Within DFT (PBEsol), Cs2ZrBr3I3 (space group R3m) is found to have a cell volume per atom of 39.3 Å³ per atom.
Cd₂SSe (space group P4̄m2) (+3% biaxial strain in the (110) plane) was studied in DFT (PBE), where its cell volume per atom equals 28.3 Å³ per atom.
Within DFT (PBEsol), NbS2 (space group P-3m1) (at 8 GPa) is found to have a density of states N(E) averaged over approximately E_F ± 0.2 eV of 0.464 states/eV per atom and a Fermi velocity averaged over the Fermi surface of 5.636 10⁵ m/s.
Y2Al2BN5 (space group R3m) was studied in DFT (PBE), where its harmonic mean of the directional hole effective masses equals 5.046 m_e.
RbLaCuO3 (space group Imm2) was studied in PW91, where its formation energy equals -1.90 eV/atom.
Cu₂As (space group P4/nmm) was studied in DFT-LDA, where its density of states N(E) averaged over approximately E_F ± 0.2 eV equals 0.328 states/eV per atom.
Within DFT (PBE), PtAuSn8 (space group C222) (-2.4% biaxial strain in the (010) plane) is found to have an E_strain of 7.062 meV atom⁻¹ and an average in-plane normal stress (+ tensile, − compressive) of -2.192 GPa.
SrO (space group Fm3̄m) (on the lattice of BaO) was studied in PBE+D3, where its bulk elastic modulus equals 26 GPa. Experiment gives unstrained SrO (rocksalt, Fm-3m) a bulk modulus of 88 GPa (adiabatic).
Within PBE+D3(BJ), YAlO₃ (space group P3m1) is found to have a formation energy of -3.09 eV/atom. Experiment gives YAlO3 (perovskite, Pnma) a formation enthalpy of -1813.4 kJ/mol (298 K).
HfZrTi₂S₈ (space group C2/m) was studied in DFT (PBE), where its formation energy equals -1.40 eV/atom.
Li₆CdTl₅ (space group P3m1) was studied in SevenNet-0 (machine-learned potential), where its cell volume per atom equals 21.4 Å³ per atom.
Within DFT (PBEsol), InSb-I (+1% biaxial strain in the (001) plane) is found to have a density of 5.617 g/cm^3, an average nearest-neighbor distance ⟨d_NN⟩ of 2.832 Å, a shortest bond length from In to its first coordination sphere of 2.832 Å, a maximum first-shell In–neighbour separation r_max of 2.832 Å and an ε_⊥ (normal to the (001) plane) of -1.137 %. Experiment gives unstrained InSb (zinc blende, F-43m) a density of 5.789 g/cm³.
GeSi5 (space group Imm2) (+3% uniaxial strain along [001]) was studied in DFT (PBE), where its lowest optical phonon frequency at Γ (imaginary shown as negative) equals 119.3 cm-1.
Within rigid-ion Morse (force field), SnZrSi₂O₈ (space group P3m1) (remark: without LO-TO splitting) is found to have a maximum zone-center phonon frequency (no LO-TO splitting) of 1165 cm-1.
YGaAlN3 (space group Cc) was studied in DFT (PBE), where its cell volume per atom equals 13.1 Å³ per atom.
Within DFT (PBE), KSrHfBiO₆ (space group F4̄3m) (+1.5% biaxial strain in the (111) plane) is found to have an E_strain of 4.670 meV atom⁻¹ and an average in-plane normal stress (+ tensile, − compressive) of 3.605 GPa.